Task: estimate the PET-OMAD-S (machine-learned potential) result for ScTa5 (space group P-62m).
Answer: min. optical phonon freq. at Γ (imag. as negative) 63.77 cm⁻¹

Task: estimate the HSE06 result for Cr₂Mn₃Al (space group P4/mmm, tetragonal) (at 20 GPa) (remark: without LO-TO splitting).
Answer: highest-frequency Γ mode without LO–TO splitting 470 cm⁻¹

Q: What does LDA give for TaW₅Mo₂ (space group I4/mmm, tetragonal)?
A: The volume is 15.5 Å³/atom.

Task: estimate the MACE-MPA-0 (machine-learned potential) result for VFe₄Pd (space group F-43m, cubic).
Answer: min. optical phonon freq. at Γ (imag. as negative) 141.4 cm⁻¹

Q: What does SevenNet-0 (machine-learned potential) give for PdNiCuSn (space group I-4m2, tetragonal)?
A: The min. optical phonon freq. at Γ (imag. as negative) is 86.63 cm⁻¹.

Q: What does MACE-MPA-0 (machine-learned potential) give for Pb₃GeO₆ (space group R-3, rhombohedral)?
A: The E_form is -1.27 eV per atom.

Q: What does r2SCAN give for In₂Al₂N₃As (space group Pmm2, orthorhombic) (remark: without LO-TO splitting)?
A: The highest-frequency Γ mode without LO–TO splitting is 612 cm⁻¹.

Task: estimate the HSE06 result for MgNiCuSn (space group F-43m) (remark: without LO-TO splitting).
Answer: highest-frequency Γ mode without LO–TO splitting 260 cm⁻¹